1. MgAg in P4/mmm, under +1.5% of biaxial strain in the (001) plane: PBE N(E) within ~0.4 eV of EF 0.320 states/eV per atom
2. CuP2 in P21/c, neutral phosphorus-site vacancy (VP) (5-fold site), 24-atom cell, P-rich: r²SCAN+D3(BJ) (remark: doubtful: it includes the strain energy of another functional's geometry) energy of formation 2.57 eV
3. HfZrCN in P3m1, (11-20) surface, 9.6 Å film: PBE surface energy 2.73 J/m^2
4. Ga2TeSe in P3m1, 2D sheet, 1 layer: LDA E_form -0.39 eV atom⁻¹